First-principles data

Q: What does r2SCAN+rVV10 shifted to the HSE06 gap give for Cs6PbCl8 (R-3)?
A: The photon energy hν at the 1 per micron onset of direct absorption is 5.45 eV, the theoretical absorption onset relative to the band gap is 0.00 eV, the photon energy hν at the 10 per micron onset of direct absorption is 5.52 eV, the direct contribution to the absorption coefficient at 589 nm is 0.00 per μm and the ideal solar cell efficiency η (thickness L = 0.5 μm, direct absorption) is 0.0 %.